Within ωB97X-D3(BJ), the protonolysis reaction RuF₅(g) + CH₃CH₂OH(g) → Ru(CH₃CH₂O)F₄(g) + HF(g) is found to have an entropy of activation at 298 K and 1 bar, quartet pathway, referenced to the separated reactants of -174.4 J/(mol K) and a zero-point part of the activation enthalpy, quartet route, from infinitely separated reactants of -1.2 kJ/mol.
the protonolysis reaction Rh(NH₂)F₅(g) + NH₃(g) → Rh(NH₂)₂F₄(g) + HF(g) was studied in ωB97X-D3(BJ) (remark: spin-contaminated), where its molar activation entropy from infinitely separated reactants along the doublet reaction path at 1 bar and 298 K equals -166.0 J/(mol K) and its ZPE correction to the doublet barrier height measured from the isolated reactants equals 3.1 kJ/mol.
Within ωB97X-D3(BJ), the gas-phase abstraction Nb((CH3)3CN)(N(CH3)2)3 + CH3 → Nb(CH3C(CH2)(CH3)N)(N(CH3)2)3 + CH4 is found to have a molar activation entropy from infinitely separated reactants along the doublet reaction path at 1 bar and 298 K of -125.5 J/(mol K) and a ZPE correction to the doublet barrier height measured from the isolated reactants of -3.8 kJ/mol.
Within ωB97X-D3(BJ), the gas-phase protolysis WO(OH)3F + H2O → WO(OH)4 + HF is found to have an entropy of activation at 298 K with respect to the free reactants (singlet channel, 1 bar standard state) of -161.4 J/(mol K) and a ΔE_ZPE (singlet TS minus separated reactants) of 4.7 kJ/mol.
Within ωB97X-D3(BJ), the abstraction W(CH₃)₆(g) + OH(g) → W(CH₂)(CH₃)₅(g) + H₂O(g) is found to have a molar activation entropy from infinitely separated reactants along the doublet reaction path at 1 bar and 298 K of -130.4 J/(mol K) and a ZPE correction to the doublet barrier height measured from the isolated reactants of 0.3 kJ/mol.
Within ωB97X-D3(BJ), the bimolecular gas-phase insertion step SiHCl + GeCl₄ → GeCl₃SiHCl₂ is found to have an entropy of activation at 298 K with respect to the free reactants (singlet channel, 1 bar standard state) of -154.6 J/(mol K) and a ΔE_ZPE (singlet TS minus separated reactants) of 5.5 kJ/mol.
the homogeneous gas-phase reaction of the Mo(N(CH₃)₂)4 precursor with Si₂H₆ (silylated product Mo(N(CH₃)₂)3(SiH₃), byproduct SiH₃N(CH₃)₂) was studied in ωB97X-D3(BJ) (ωB97X-V for some structures), where its Δ‡S at 298 K and 1 bar (triplet path, vs. separated reactants) equals -191.5 J/(mol K) and its ΔZPE‡ relative to separated reactants (triplet path) equals 10.5 kJ/mol.
Within PBE0-D3(BJ), the gas-phase reaction InMe2(NiPr2) → InMe2(NHiPr) + propene (remark: not checked against measurements) is found to have a ΔS‡ (298 K, 1 bar), one step of 5 J/(mol K).